Calculated properties

At the PBE0-D3(BJ)/SMD//B3LYP-D4 level, the aqueous oxidation of the Si-Si bond of Si(GeH3)2(OH)-SiH3 (a cluster model of SiGe) by peracetic acid (3 further explicit waters, etchant at 1 mol/L, an alternative to the lowest path found, multistep oxidation) (remark: this method missed its lab check) shows a Gibbs free energy of activation ΔG‡ at 25 °C for the greatest climb from the reactants or any previously reached minimum of 78.6 kJ mol⁻¹.